DFT results

* YGa2N3 in Immm: rev-vdW-DF2 (remark: without LO-TO splitting) highest optical phonon frequency at Γ 580 cm⁻¹
* tetragonal SrCaSn2O6 in P4/mmm: DFT (LDA) calculated minimum direct band gap 1.621 eV